Computed values

Q: What does PBEsol ΔSCF on r²SCAN geometries give for an added F atom (bonded to 1 Zr at 2.16 Å and 3 Ti at 2.20 to 2.24 Å; 1.1 Å outside the electrode's outer plane that the polarization points towards) at interstitial F (1.1 Å outside the electrode's outer plane that the polarization points towards) in a stack of orthorhombic Hf0.5Zr0.5O2 capacitor with TiN(111) electrodes (remark: atoms' shifts narrowly missed their lab check; one small model of the interface; the stack's own moments are left out; the oxide's binding energies are probably too high)?
A: The F 1s BE (vs. EF, calibrated to one measured line) is 686.80 eV.